Calculated properties

Calculations on Cmcm ZrSi2(021) on Pm-3m KMgF3(110), fit 2 with r2SCAN+rVV10 with HSE06 band edges (remark: this method failed a lab check: a barrier's change between two metals on one substrate) yield an electron injection barrier of 2.79 eV and a hole injection barrier of 7.00 eV.
Calculations on the interface between NbSi2 and BP(001) with r2SCAN with HSE06 band edges (remark: this method failed a lab check: a barrier's change between two contacts on one III–V crystal; this method failed a lab check: a barrier's change between two nitrides or other such compounds on Si or Ge) yield an electron injection barrier of 1.21 eV and a hole injection barrier of 0.738 eV.
Calculations on a film of P6/mmm NbAu2(10-10) on P-3m1 Pr2O2S(01-11) with r2SCAN+rVV10 with HSE06 band edges (remark: this method failed a lab check: a barrier's change between two metals on one substrate; 4f levels left out) yield an electron injection barrier of 0.699 eV and a hole injection barrier of 3.18 eV.
Calculations on Fm-3m Fe3Al(111) on R-3c Al2O3(0001) with r2SCAN+rVV10 with HSE06 band edges (remark: this method failed a lab check: a barrier's change between two metals on one substrate) yield an electron injection barrier of 3.38 eV and a hole injection barrier of 4.81 eV.
Calculations on Ir(111) on LaAlO3(11−20) (rhombohedral perovskite structure) with r2SCAN+rVV10 with HSE06 band edges yield an electron injection barrier of 2.09 eV.
With r2SCAN+rVV10 with HSE06 band edges, we obtain for a film of I4/mcm Zr2Ni(101) on Pm-3m K3OI(100) (remark: this method failed a lab check: a barrier's change between two metals on one substrate) an electron injection barrier of -0.189 eV and a hole injection barrier of 2.54 eV.
Calculations on a film of Fm-3m NbN(100) on Cmce LaOS(111) with r2SCAN+rVV10 with HSE06 band edges (remark: this method failed a lab check: a barrier's change between two metals on one substrate) yield an electron injection barrier of 0.739 eV and a hole injection barrier of 1.77 eV.
Calculations on a film of Fm-3m Au(111) on R-3 ZnPdF6(0001) with r2SCAN+rVV10 with HSE06 band edges (remark: this method failed a lab check: a barrier's change between two metals on one substrate) yield an electron injection barrier of 0.785 eV and a hole injection barrier of 3.12 eV.
As measured, Al on Al2O3 has a Schottky barrier for electrons of 1.92 eV (film, higher-barrier interface of thin Al-Al2O3-Al sandwich, corrected for Schottky lowering, internal photoemission). Calculations on Al(001) in contact with Al2O3(11−20) (corundum structure) with r2SCAN+rVV10 with HSE06 band edges yield an electron injection barrier of 2.58 eV.
With r2SCAN+rVV10 with HSE06 band edges, we obtain for TiAl(101) in contact with ThO2(111) (fluorite type) an electron injection barrier of 1.69 eV.
Calculations on a film of Pm-3m YbPd(111) on R-3c Al2O3(0001) with r2SCAN+rVV10 with HSE06 band edges (remark: this method failed a lab check: a barrier's change between two metals on one substrate) yield an electron injection barrier of 3.76 eV and a hole injection barrier of 4.44 eV.
Calculations on Zr on Ga2AsP(001) with r2SCAN with HSE06 band edges (remark: this method failed a lab check: a barrier's change between two contacts on one III–V crystal; this method failed a lab check: a barrier's change between two nitrides or other such compounds on Si or Ge) yield an electron injection barrier of 0.663 eV and a hole injection barrier of 1.14 eV.
Calculations on Os(0001) in contact with Ga2O3(100) (β-gallia structure) with r2SCAN+rVV10 with HSE06 band edges yield an electron injection barrier of 0.329 eV.
Calculations on a film of P6_3/mmc Ti(10-10) on Fm-3m LiI(100) with r2SCAN+rVV10 with HSE06 band edges (remark: this method failed a lab check: a barrier's change between two metals on one substrate) yield an electron injection barrier of 1.44 eV and a hole injection barrier of 3.52 eV.
With r2SCAN+rVV10 with HSE06 band edges, we obtain for a film of Pm-3m CuAu3(100) on I-42d CuBS2(110) (remark: this method failed a lab check: a barrier's change between two metals on one substrate) an electron injection barrier of 1.50 eV and a hole injection barrier of 1.24 eV.
Calculations on a film of Fm-3m Pt(100) on F-43m YNiSb(100) with r2SCAN+rVV10 with HSE06 band edges (remark: this method failed a lab check: a barrier's change between two metals on one substrate) yield an electron injection barrier of 0.237 eV and a hole injection barrier of 0.164 eV.
Calculations on a film of Cmcm ScSi(001) on Fm-3m CaF2(111), fit 3 with r2SCAN+rVV10 with HSE06 band edges (remark: this method failed a lab check: a barrier's change between two metals on one substrate) yield an electron injection barrier of 2.33 eV and a hole injection barrier of 7.16 eV.
With r2SCAN+rVV10 with HSE06 band edges, we obtain for a film of Fm-3m Fe3Al(110) on Fd-3m CoAl2O4(110) (remark: this method failed a lab check: a barrier's change between two metals on one substrate) an electron injection barrier of 2.54 eV and a hole injection barrier of 2.55 eV.
Calculations on a film of Fm-3m ThGe(100) on I4_1/amd ZrSiO4(110) with r2SCAN+rVV10 with HSE06 band edges (remark: this method failed a lab check: a barrier's change between two metals on one substrate) yield an electron injection barrier of 1.41 eV and a hole injection barrier of 5.08 eV.
With r2SCAN+rVV10 with HSE06 band edges, we obtain for a film of Fm-3m Ag(110) on P2_1/m TiS3(001) (remark: this method failed a lab check: a barrier's change between two metals on one substrate) an electron injection barrier of 0.268 eV and a hole injection barrier of 0.818 eV.
Calculations on a film of P-6m2 WC(11-20) on I-42m Zr3GeO8(101) with r2SCAN+rVV10 with HSE06 band edges (remark: this method failed a lab check: a barrier's change between two metals on one substrate) yield an electron injection barrier of 1.78 eV and a hole injection barrier of 3.94 eV.
With r2SCAN+rVV10 with HSE06 band edges, we obtain for Fm-3m Co(110) on Fm-3m Rb2SnCl6(110), fit 3 (remark: this method failed a lab check: a barrier's change between two metals on one substrate) an electron injection barrier of 0.0177 eV and a hole injection barrier of 3.76 eV.
With r2SCAN+rVV10 with HSE06 band edges, we obtain for monolayer WSSe (Se side down) on Ag(111) (remark: this method failed a lab check: a barrier's change between two contacts, against spectra) an electron injection barrier of 0.720 eV and a hole injection barrier of 1.21 eV.
With r2SCAN+rVV10 with HSE06 band edges, we obtain for a film of Fm-3m Au(110) on Cmcm BaCu4S3(011), fit 2 (remark: this method failed a lab check: a barrier's change between two metals on one substrate) an electron injection barrier of 0.364 eV and a hole injection barrier of 0.502 eV.
Calculations on a film of Fm-3m Au(100) on Cmcm SnSe(010) with r2SCAN+rVV10 with HSE06 band edges (remark: this method failed a lab check: a barrier's change between two metals on one substrate) yield an electron injection barrier of 0.252 eV and a hole injection barrier of 0.237 eV.
Calculations on a film of P4/mmm TiAl(001) on P6_3/mmc SrCuAs(10-10) with r2SCAN+rVV10 with HSE06 band edges (remark: this method failed a lab check: a barrier's change between two metals on one substrate) yield an electron injection barrier of 0.642 eV and a hole injection barrier of -0.118 eV.
Calculations on Cd(0001) in contact with Sc2Si2O7(111) (thortveitite type) with r2SCAN+rVV10 with HSE06 band edges yield an electron injection barrier of 1.78 eV.
Calculations on Bi(0001) in contact with HfO2(100) (polar orthorhombic hafnia structure) with r2SCAN+rVV10 with HSE06 band edges yield an electron injection barrier of 2.01 eV.
With r2SCAN with HSE06 band edges, we obtain for Pt2Ge on BAs(001) (remark: this method failed a lab check: a barrier's change between two contacts on one III–V crystal; this method failed a lab check: a barrier's change between two nitrides or other such compounds on Si or Ge) an electron injection barrier of 1.32 eV and a hole injection barrier of 0.439 eV.
Calculations on a film of I4_1md NbP(103) on Fm-3m RbF(100) with r2SCAN+rVV10 with HSE06 band edges (remark: this method failed a lab check: a barrier's change between two metals on one substrate) yield an electron injection barrier of 2.94 eV and a hole injection barrier of 4.81 eV.
With r2SCAN+rVV10 with HSE06 band edges, we obtain for P-6m2 LiPd(10-10) on I-42d ZnCN2(110) (remark: this method failed a lab check: a barrier's change between two metals on one substrate) an electron injection barrier of 2.71 eV and a hole injection barrier of 2.21 eV.
Calculations on P63/mmc La(0001) on Pbam Ca2SnO4(010) with r2SCAN+rVV10 with HSE06 band edges (remark: this method failed a lab check: a barrier's change between two metals on one substrate) yield an electron injection barrier of 0.155 eV and a hole injection barrier of 4.32 eV.